Computed values

According to PBEsol, Rb2K2CdP2 [R-3m, no. 166] has an elastic Debye temperature of 170.0 K.
At the PBEsol level, Nb4Ru5Ag [C2/m] shows an elastic Debye temperature of 373.4 K.
At the HSE06 level, BaCa2Pb [Cmcm, no. 63] shows an elastic Debye temperature of 172.8 K.
At the PET-MAD-S 1.6 (machine-learned potential) level, CaTl2Bi2 [Cmcm, no. 63] (remark: doubtful: it relaxed to a cell whose proportions differ from the given one's by over 8%) shows an elastic Debye temperature of 117.0 K.
According to PBEsol, TaCoNiAl5 [Pmm2] has an elastic Debye temperature of 492.3 K.
According to PBEsol, Pt3IrGe4 [C2/m, no. 12] has an elastic Debye temperature of 256.6 K.
According to rev-vdW-DF2, Pd2CuSn [P4/mmm, no. 123] has an elastic Debye temperature of 275.3 K.
At the r²SCAN level, Nb5Ir [C2/m, no. 12] shows an elastic Debye temperature of 347.5 K.
At the PBEsol level, MgCd2Sc6Ga3 [C2/m, no. 12] shows an elastic Debye temperature of 345.9 K.
According to PBEsol, TiNi2Au [P4/mmm, no. 123] has an elastic Debye temperature of 333.2 K.
According to PBEsol, CsH3Cd2S2O10 [C2/m, no. 12] (at the lattice parameters of CsH3Cu2S2O10) has an elastic Debye temperature of 287.0 K.
At the PBEsol level, ordered LaTa0.5Nb0.5N2O [Pm, no. 6] shows an elastic Debye temperature of 469.8 K.
According to PBEsol, HfIrAg [Cmcm, no. 63] (at the lattice parameters of HfIrCu) has an elastic Debye temperature of 301.2 K.
At the PET-OMAD-S (machine-learned potential) level, ordered In0.125Al0.875P0.25As0.75 [Pm, no. 6] shows an elastic Debye temperature of 360.6 K.
At the r²SCAN level, Mg3Hg2Te5 [I-4m2] shows an elastic Debye temperature of 164.8 K.
At the PBEsol level, Sc5AsS4 [Immm, no. 71] shows an elastic Debye temperature of 487.1 K.